First-principles data

Si-terminated tetragonal WSi₂(112) with one W atom 3.1 Å below the surface replaced by B, optimized geometry has B off its nominal site by RPBE on rescaled rev-vdW-DF2 geometries (remark: the same calculation in rev-vdW-DF2 missed its lab check on pure metals; a host atom moved far off its site; metastable, as the impurity lies lower away from the site) -> substitutional incorporation energy (B source: gaseous BH₃ minus 3/2 H₂, W sink: crystalline W) 2.30 eV, E_seg (vs. equivalent site 5.1 Å deep, negative when this site is preferred) -1.29 eV
NiSi(111) slab with one Pd atom substituted at the Ni site 4.0 Å below its Ni/Si-terminated surface, lattice parameters b < a < c by BEEF-vdW on rescaled rev-vdW-DF2 geometries (remark: the same calculation in rev-vdW-DF2 missed its lab check on pure metals) -> formation energy of substitutional Pd on the Ni site, referenced to solid Pd and ferromagnetic solid Ni 0.33 eV
RhAl(110) slab with one Ge atom substituted at the Al site 4.3 Å below its Al/Rh-terminated surface by RPBE on rescaled rev-vdW-DF2 geometries (remark: the same calculation in rev-vdW-DF2 missed its lab check on pure metals) -> substitution energy of Ge for Al relative to bulk Ge and bulk Al 1.57 eV
substitutional Ti at a site 4.0 Å below the Rh(110) surface by rev-vdW-DF2 (remark: this method missed its lab check on pure metals) -> substitution energy of Ti for Rh relative to bulk Ti and bulk Rh -2.58 eV, E_seg (vs. equivalent site 5.2 Å deep, negative when this site is preferred) -0.09 eV
substitutional Ga on one Si site 5.1 Å below the Si-terminated PtSi(011) surface, lattice parameters b < a < c by RPBE on rescaled rev-vdW-DF2 geometries (remark: the same calculation in rev-vdW-DF2 missed its lab check on pure metals) -> substitutional incorporation energy (Ga source: gaseous GaH₃ minus 3/2 H₂, Si sink: crystalline Si) -1.35 eV
germanium replacing one host atom in the outermost plane of the ruthenium (101̄0) surface by r2SCAN+rVV10 on rescaled rev-vdW-DF2 geometries (remark: the same calculation in rev-vdW-DF2 missed its lab check on pure metals) -> substitution energy of Ge for Ru relative to bulk Ge and bulk Ru -1.89 eV, E_seg (vs. equivalent site 4.6 Å deep, negative when this site is preferred) -2.14 eV
Br substituting for one Sc atom at a depth of 4.9 Å in Al/Sc-terminated Al₃Sc(111), optimized geometry has Br off its nominal site by RPBE on rescaled rev-vdW-DF2 geometries (remark: the same calculation in rev-vdW-DF2 missed its lab check on pure metals) -> incorporation energy of Br in place of Sc (Br supplied by gaseous HBr minus ½ H₂, displaced atom going to crystalline Sc) 4.89 eV
Sb in place of one Ni atom 2.1 Å below the Al/Ni-terminated NiAl(110) surface by rev-vdW-DF2 (remark: this method missed its lab check on pure metals; metastable, as a structure with a displaced host atom lies over 1 eV lower) -> substitutional formation energy E_f (μ_Sb from gaseous SbH₃ minus 3/2 H₂, μ_Ni from ferromagnetic solid Ni) 1.71 eV, E_seg (vs. equivalent site 4.2 Å deep, negative when this site is preferred) -0.96 eV
molybdenum replacing one host atom in the outermost plane of the copper (111) surface by BEEF-vdW on rescaled rev-vdW-DF2 geometries (remark: the same calculation in rev-vdW-DF2 missed its lab check on pure metals; magnetic, but relaxed without spin) -> substitution energy of Mo for Cu relative to bulk Mo and bulk Cu 2.37 eV, E_seg (vs. equivalent site 4.1 Å deep, negative when this site is preferred) 0.52 eV
F-doped stepped Mo(321) (one dopant atom on the Mo site 0.7 Å below the surface), optimized geometry has F off its nominal site by BEEF-vdW on rescaled rev-vdW-DF2 geometries (remark: the same calculation in rev-vdW-DF2 missed its lab check on pure metals; metastable, as the impurity lies lower away from the site) -> incorporation energy of F in place of Mo (F supplied by gaseous HF minus ½ H₂, displaced atom going to crystalline Mo) 0.06 eV, E_seg (vs. equivalent site 4.0 Å deep, negative when this site is preferred) -3.76 eV
fluorine replacing one aluminum atom in the outermost layer of the (110) surface of RuAl terminated by aluminum and ruthenium, optimized geometry has F off its nominal site by BEEF-vdW on rescaled rev-vdW-DF2 geometries (remark: the same calculation in rev-vdW-DF2 missed its lab check on pure metals) -> incorporation energy of F in place of Al (F supplied by gaseous HF minus ½ H₂, displaced atom going to crystalline Al) 1.98 eV, E_seg (vs. equivalent site 4.2 Å deep, negative when this site is preferred) -3.75 eV
Ir substituting for Ta in amorphous Ta₅₀Si₂₀N₃₀, arithmetic mean over sites by PBEsol on r2SCAN geometries (remark: not checked against measurements; a learned potential made the glass) -> substitution energy relative to bulk Ir and bulk Ta 1.16 eV
As in place of one Si atom in the top plane of the Si-terminated C49-TiSi2(021) surface, axes a < c < b by RPBE on rescaled rev-vdW-DF2 geometries (remark: the same calculation in rev-vdW-DF2 missed its lab check on pure metals; the real surface would probably be partly covered by its own adatoms) -> substitutional incorporation energy (As source: gaseous AsH₃ minus 3/2 H₂, Si sink: crystalline Si) -1.37 eV, E_seg (vs. equivalent site 5.4 Å deep, negative when this site is preferred) -1.35 eV
F in place of one Mo atom 3.1 Å below the Si-terminated tetragonal MoSi2(112) surface, F relaxes off the site by rev-vdW-DF2 (remark: this method missed its lab check on pure metals) -> incorporation energy of F in place of Mo (F supplied by gaseous HF minus ½ H₂, displaced atom going to crystalline Mo) 3.39 eV, E_seg (vs. equivalent site 5.0 Å deep, negative when this site is preferred) -0.74 eV
F in place of one Co atom 0.2 Å below the Al/Co-terminated CoAl(110) surface, F relaxes off the site by r2SCAN+rVV10 on rescaled rev-vdW-DF2 geometries (remark: the same calculation in rev-vdW-DF2 missed its lab check on pure metals; the slab may have a lower magnetic state; run without spin, though it may be magnetic) -> ΔE_sub for μ(F) = E(HF gas) − ½ E(H₂ gas) and μ(Co) = E(FM solid Co) -1.00 eV, E_seg (vs. equivalent site 4.1 Å deep, negative when this site is preferred) -3.61 eV
N in place of one Ti atom 1.3 Å below the Al-terminated γ-TiAl(110) surface, indices of the four-atom cell, N relaxes off the site by rev-vdW-DF2 (remark: this method missed its lab check on pure metals) -> substitutional incorporation energy (N source: gaseous NH₃ minus 3/2 H₂, Ti sink: crystalline Ti) 0.50 eV, E_seg (vs. equivalent site 4.2 Å deep, negative when this site is preferred) 0.15 eV
As_Ru defect 2.2 Å beneath the CsCl-type RuSi(110) surface with mixed Ru/Si termination by r2SCAN+rVV10 on rescaled rev-vdW-DF2 geometries (remark: the same calculation in rev-vdW-DF2 missed its lab check on pure metals; metastable, as a structure with a displaced host atom lies lower) -> substitutional incorporation energy (As source: gaseous AsH₃ minus 3/2 H₂, Ru sink: crystalline Ru) 3.57 eV, E_seg (vs. equivalent site 4.2 Å deep, negative when this site is preferred) -0.86 eV
Si in place of one Zr atom 4.3 Å below the Si-terminated ZrSi2(021) surface, axes c < a < b by r2SCAN+rVV10 on rescaled rev-vdW-DF2 geometries (remark: the same calculation in rev-vdW-DF2 missed its lab check on pure metals) -> substitution energy of Si for Zr relative to bulk Si and bulk Zr 5.12 eV
Ag in place of one Si atom 4.2 Å below the Si-terminated TaSi2(10-12) surface by RPBE on rescaled rev-vdW-DF2 geometries (remark: the same calculation in rev-vdW-DF2 missed its lab check on pure metals) -> substitution energy of Ag for Si relative to bulk Ag and bulk Si 2.37 eV
NbSi₂(101̄2) slab with one I atom substituted at the Nb site 1.2 Å below its Si-terminated surface, optimized geometry has I off its nominal site by BEEF-vdW on rescaled rev-vdW-DF2 geometries (remark: the same calculation in rev-vdW-DF2 missed its lab check on pure metals; a host atom moved far off its site) -> incorporation energy of I in place of Nb (I supplied by gaseous HI minus ½ H₂, displaced atom going to crystalline Nb) 1.27 eV
substitutional I on one Si site 4.6 Å below the Si-terminated NiSi₂(111) surface by r2SCAN+rVV10 on rescaled rev-vdW-DF2 geometries (remark: the same calculation in rev-vdW-DF2 missed its lab check on pure metals) -> incorporation energy of I in place of Si (I supplied by gaseous HI minus ½ H₂, displaced atom going to crystalline Si) 4.75 eV
Al in place of one N atom 2.4 Å below the N-terminated ε-TaN(10-11) surface by BEEF-vdW on rescaled rev-vdW-DF2 geometries (remark: the same calculation in rev-vdW-DF2 missed its lab check on pure metals; metastable, as a structure with a displaced host atom lies lower) -> substitution energy (Al taken from solid Al, N returned to gaseous NH3 minus 3/2 H2) 6.41 eV, E_seg (vs. equivalent site 4.8 Å deep, negative when this site is preferred) -1.33 eV
substitutional Ge on one Al site 5.3 Å below the Al-terminated Al₃Ta(110) surface by BEEF-vdW on rescaled rev-vdW-DF2 geometries (remark: the same calculation in rev-vdW-DF2 missed its lab check on pure metals) -> substitution energy of Ge for Al relative to bulk Ge and bulk Al 0.63 eV
Ru-doped stepped Ir(211) (one dopant atom on the Ir site 4.6 Å below the surface) by BEEF-vdW on rescaled rev-vdW-DF2 geometries (remark: the same calculation in rev-vdW-DF2 missed its lab check on pure metals) -> substitution energy of Ru for Ir relative to bulk Ru and bulk Ir -0.16 eV
I substituting for one Si atom at a depth of 4.4 Å in Co/Si-terminated CoSi(100) by BEEF-vdW on rescaled rev-vdW-DF2 geometries (remark: the same calculation in rev-vdW-DF2 missed its lab check on pure metals; the clean slab may be magnetic) -> incorporation energy of I in place of Si (I supplied by gaseous HI minus ½ H₂, displaced atom going to crystalline Si) 5.56 eV
ScSi(010) slab with one B atom substituted at the Si site 2.1 Å below its Sc-terminated surface, axes c < a < b by RPBE on rescaled rev-vdW-DF2 geometries (remark: the same calculation in rev-vdW-DF2 missed its lab check on pure metals; run without spin, though it may be magnetic) -> substitutional incorporation energy (B source: gaseous BH₃ minus 3/2 H₂, Si sink: crystalline Si) 0.14 eV
silicon replacing one host atom in the outermost plane of the tungsten (110) surface by RPBE on rescaled rev-vdW-DF2 geometries (remark: the same calculation in rev-vdW-DF2 missed its lab check on pure metals) -> substitution energy of Si for W relative to bulk Si and bulk W -1.09 eV, E_seg (vs. equivalent site 4.4 Å deep, negative when this site is preferred) -1.60 eV
substitutional P on one Si site 2.7 Å below the Si-terminated IrSi(011) surface, lattice parameters b < a < c by BEEF-vdW on rescaled rev-vdW-DF2 geometries (remark: the same calculation in rev-vdW-DF2 missed its lab check on pure metals) -> substitutional incorporation energy (P source: gaseous PH₃ minus 3/2 H₂, Si sink: crystalline Si) 0.33 eV, E_seg (vs. equivalent site 4.5 Å deep, negative when this site is preferred) 0.12 eV